DFT results

r2SCAN meta-GGA predicts that the point defect Ga_In (site 1 of 6) in In3N2As in P3m1, no. 156 (1 in 18) has a substitutional energy of -0.94 eV.
SG4 predicts that Zr6NbC7 in R-3m, no. 166 has an average DOS within approximately ±0.4 eV of the Fermi level of 0.219 states/eV per atom.
DFT (PBEsol) gives Ba2CaMnO6 in Fm-3m, no. 225 a unit cell dimension a of 8.135 Å.
HSE06 hybrid DFT predicts that the (100) surface of InGa2As2Sb in Imm2 (6.3 Å film) (remark: doubtful: it includes the strain energy of another functional's geometry) has a surface formation energy of 0.55 J/m².
r2SCAN meta-GGA predicts that MgHg4O5 in I4/m, no. 87 has an average DOS within approximately ±0.4 eV of the Fermi level of 0.228 states/eV per atom.
r²SCAN+rVV10 predicts that the neutral point defect H_i in Nb5Cr in Cmmm, no. 65 (24-atom cell, Cr-rich) (remark: doubtful: it includes the strain energy of another functional's geometry) has a formation energy of -0.49 eV.
HSE06 hybrid DFT predicts that Pt4Cd3Al in Fmmm, no. 69 has an average DOS within approximately ±0.4 eV of the Fermi level of 0.206 states/eV per atom.
vdW-DF3-opt2 predicts that Mg4Zn4S7Se in Pm has a calculated widest DOS gap near the Fermi level E_F of 2.019 eV and a calculated occupied-unoccupied gap of 2.019 eV.
r2SCAN meta-GGA predicts that Ba4SnP in P4/mmm, no. 123 has a calculated band gap of 0.00 eV.
DFT (PBEsol) gives the (110) surface of LaCN2F in P21/m (9.4 Å film) an electron affinity (EA) of 2.46 eV.
SevenNet-0 (machine-learned potential) gives the (100) facet of MgSnP in P4/nmm, no. 129 (8.8 Å film) a surface formation energy of 0.41 J/m².
r²SCAN+D3(BJ) gives the point defect P_Se (site 2 of 5) in W4Se5Te3 in Cm, no. 8 (20% P) a unit cell dimension a of 27.46 Å, a b-axis lattice constant of 3.398 Å, a cell length c of 5.824 Å, an average distance from the impurity site to the 3 nearest atoms of 2.385 Å and a volume change per atom of -0.957 %.
DFT (PBEsol) gives the point defect Ge_Al (site 3 of 5) in Sr2MgAl7 in P-4m2, no. 115 (1 in 28) a substitutional energy of -0.08 eV.
r2SCAN meta-GGA gives KCrTe2 in R-3m, no. 166 a bulk modulus K of 36 GPa.
MS-B86bl predicts that D019 Ti3In in P63/mmc has an average DOS within approximately ±0.4 eV of the Fermi level of 1.185 states/eV per atom.
BEEF-vdW predicts that NbV3Cr2Co2 in I4mm, no. 107 has an average DOS within approximately ±0.4 eV of the Fermi level of 0.973 states/eV per atom, a spin polarization around the Fermi energy of 25.69 %, a maximum local spin moment of 0.978 μ_B and an alloy formation enthalpy from the P4/mmm parent compounds V2CrCo and Nb2CrCo of 23.19 meV per atom.